Calculated properties

Q: What does r2SCAN give for a-Sb17In13Se39Te31 (remark: a learned potential made the glass)?
A: The total dielectric constant (electronic + ionic) is 25.8.

Q: What does r2SCAN with HSE06's shift give for a-As38Te46Se16 (remark: a learned potential made the glass)?
A: The n (λ = 1550 nm) is 4.189.

Q: What does r2SCAN+rVV10 give for amorphous 77SnO2–23ZnO (mol%) (remark: a learned potential made the glass)?
A: The mass density is 6.410 g/cm^3, the elastic modulus (E) is 121 GPa, the mean coordination of the cations is 5.56, the mean nearest-neighbour bond distance is 2.058 Å and the E_form is -1.71 eV atom⁻¹.

Q: What does r2SCAN+rVV10 give for amorphous 79.5SnO2–20.5Al2O3 (mol%) (remark: a learned potential made the glass)?
A: The mass density is 5.663 g/cm^3, the elastic modulus (E) is 139 GPa, the mean coordination of the cations is 5.55, the mean nearest-neighbour bond distance is 1.997 Å and the E_form is -2.18 eV atom⁻¹.

Task: estimate the r2SCAN result for amorphous Si57Ta43 oxynitride with 12% N (remark: a learned potential made the glass).
Answer: calculated band gap (tail states included) 3.02 eV

Task: estimate the r2SCAN with HSE06's shift result for amorphous 89SiO2–11MgO (mol%) (remark: a learned potential made the glass).
Answer: calculated Tauc gap energy E_T 7.10 eV and n (λ = 633 nm) 1.485

Q: What does r2SCAN with HSE06's shift give for a-Ge28Se37Te35 (remark: a learned potential made the glass)?
A: The n (λ = 1550 nm) is 3.131.

Q: What does r2SCAN with HSE06's shift give for amorphous Al50La50 oxide (remark: a learned potential made the glass)?
A: The calculated Tauc gap energy E_T is 5.56 eV and the n (λ = 633 nm) is 1.903.

Q: What does r2SCAN with HSE06's shift give for amorphous 51.8SnO2–17.6In2O3–30.6ZnO (mol%) (remark: a learned potential made the glass)?
A: The n (λ = 633 nm) is 2.091.

Task: estimate the r2SCAN+rVV10 result for amorphous 56ZnO–24SnO2–20WO3 (mol%) (remark: a learned potential made the glass).
Answer: mass density 6.162 g/cm^3, elastic modulus (E) 81.0 GPa, mean coordination of the cations 4.88, mean nearest-neighbour bond distance 1.983 Å and E_form -1.83 eV atom⁻¹

Q: What does r2SCAN+rVV10 give for amorphous 66.7HfO2–33.3Sc2O3 (mol%) (remark: a learned potential made the glass)?
A: The mass density is 6.921 g/cm^3, the elastic modulus (E) is 140 GPa, the mean coordination of the cations is 6.10, the mean nearest-neighbour bond distance is 2.107 Å and the E_form is -3.78 eV atom⁻¹.

Task: estimate the r2SCAN result for amorphous 86.9In2O3–13.1SnO2 (mol%) (remark: a learned potential made the glass).
Answer: total dielectric constant (electronic + ionic) 15.9

Q: What does r2SCAN+D3 give for a-As27Ge18Sb10S36.5Se8.6 (remark: a learned potential made the glass)?
A: The E_form is -0.112 eV atom⁻¹.

Task: estimate the r2SCAN with HSE06's shift result for amorphous Hf92Sc8 oxide (remark: a learned potential made the glass).
Answer: calculated Tauc gap energy E_T 5.36 eV and n (λ = 633 nm) 2.120

Task: estimate the r2SCAN+rVV10 result for a-Si0.63Al0.37O0.761N0.703 (remark: a learned potential made the glass).
Answer: mass density 2.932 g/cm^3, elastic modulus (E) 179 GPa, mean coordination of the cations 4.14, mean nearest-neighbour bond distance 1.756 Å and E_form -2.06 eV atom⁻¹

Task: estimate the r2SCAN with HSE06's shift result for amorphous 69ZrO2–18SrO–13TiO2 (mol%) (remark: a learned potential made the glass).
Answer: calculated Tauc gap energy E_T 4.87 eV and n (λ = 633 nm) 2.111